Calculated properties

With r²SCAN+rVV10 with PBEsol's Born charges and ε∞, we obtain for a rutile cell of 12 TiO2 formula units with 4 Ti replaced with Al and 2 O atoms removed (one quasi-random cell, stress-free, space group Pm, the ideal rutile cell's axes a ≤ b, single domain at 0 K and fixed strain) (remark: this method missed its lab check; undoped rutile TiO2 comes out much too soft) a dielectric constant along b between fields of ±1 MV/cm of 37.9, an induced dipole moment per unit volume along b at 1 MV/cm (dielectrically stiffer sense) of 3.24 μC cm⁻², a volumetric capacitive energy density at 1 MV cm⁻¹ along b, for the field sign giving the smaller induced polarization of 1.61 J/cm³, an induced polarization along b at 1 MV/cm for the field polarity with the larger response of 3.30 μC cm⁻² and an ESD at 1 MV/cm along b (softer bias polarity) of 1.64 J/cm³.